Simulation summary

Ca₅CoO₆ (calcium cobalt oxide) (C2/m)
functional: r²SCAN+U
enthalpy of formation: -2.91 eV/atom

SrNiOsP₂ (strontium nickel osmium phosphide) (I4̄m2)
functional: DFT (r2SCAN)
enthalpy of formation: -0.80 eV/atom

Pt-Bi compound PtBi₄ (C2/c)
functional: r²SCAN+rVV10
enthalpy of formation: -0.08 eV/atom

Ba2SiS4 (Ama2)
functional: r²SCAN+rVV10
enthalpy of formation: -1.85 eV/atom

Ba-Ag-In compound Ba₂Ag₁₂In₇ (P6̄)
functional: DFT (r2SCAN)
enthalpy of formation: -0.19 eV/atom

Sc₆ON₂ (C2/m)
functional: DFT (r2SCAN)
enthalpy of formation: -1.64 eV/atom

Mg-Rh-Ga compound MgRh₅Ga₄ (P4/mmm)
functional: DFT (r2SCAN)
enthalpy of formation: -0.74 eV/atom

Tl₂La₂PaS₆ (thallium lanthanum protactinium sulfide) (C2/m)
functional: r²SCAN+rVV10
enthalpy of formation: -1.75 eV/atom

MgCr2O2(PO4)2 (P1)
functional: r²SCAN+U
enthalpy of formation: -2.42 eV/atom

C18H17BrOTi (P-1)
functional: r²SCAN+rVV10
enthalpy of formation: -0.14 eV/atom

Ti10Ga3Sb3 (P-62m)
functional: DFT (r2SCAN)
enthalpy of formation: -0.54 eV/atom

Sr₂CoPtO₆ (strontium cobalt platinum oxide) (P2₁/c)
functional: r²SCAN+U
enthalpy of formation: -1.85 eV/atom

Cu₃TiO₄ (copper titanium oxide) (Pnnm)
functional: r²SCAN+U
enthalpy of formation: -1.64 eV/atom

Ba3CoN3 (P63/m)
functional: DFT (r2SCAN)
enthalpy of formation: -0.62 eV/atom

KCrAs₂OSe₆ (C2)
functional: r²SCAN+rVV10
enthalpy of formation: -0.58 eV/atom

Mg₂IrSi (magnesium iridium silicide) (P6₃/mmc)
functional: DFT (r2SCAN)
enthalpy of formation: -0.64 eV/atom

Nb-Rh compound Nb₄Rh (Fmmm)
functional: DFT (r2SCAN)
enthalpy of formation: -0.15 eV/atom

BaNiN₃ (barium nickel nitride) (C2/m)
functional: DFT (r2SCAN)
enthalpy of formation: -0.36 eV/atom

Sc-Hf-Cr compound ScHfCr₄ (F222)
functional: DFT (r2SCAN)
enthalpy of formation: 0.15 eV/atom

TiCoPd (C2/m)
functional: DFT (r2SCAN)
enthalpy of formation: -0.42 eV/atom

Ca2YbSe3 (P-3m1)
functional: r²SCAN+rVV10
enthalpy of formation: -2.32 eV/atom

Ca3Cu3(AsO4)4 (C2)
functional: r²SCAN+U
enthalpy of formation: -1.88 eV/atom

Sr-Ca-Pd compound Sr₃CaPd₂ (C2/m)
functional: r²SCAN+rVV10
enthalpy of formation: -0.43 eV/atom

La₂Pd₄SbAs₃ (P4̄m2)
functional: DFT (r2SCAN)
enthalpy of formation: -0.96 eV/atom

AgSbTe (C2/m)
functional: r²SCAN+rVV10
enthalpy of formation: -0.03 eV/atom

ZrV2Al5 (I4/mmm)
functional: DFT (r2SCAN)
enthalpy of formation: -0.40 eV/atom

Pd-Be compound Pd₃Be (Cmcm)
functional: DFT (r2SCAN)
enthalpy of formation: -0.38 eV/atom

Pt2AuAl2 (P4/mbm)
functional: DFT (r2SCAN)
enthalpy of formation: -0.84 eV/atom

Sr-Ca compound Sr₄Ca₃ (Immm)
functional: DFT (r2SCAN)
enthalpy of formation: 0.00 eV/atom

KHfSe2F (P21/m)
functional: r²SCAN+rVV10
enthalpy of formation: -2.25 eV/atom

Ir-Zn-Ga compound IrZn₄Ga (C2/c)
functional: DFT (r2SCAN)
enthalpy of formation: -0.17 eV/atom

Na₄Yb₂SiP₄ (Cc)
functional: DFT (r2SCAN)
enthalpy of formation: -0.84 eV/atom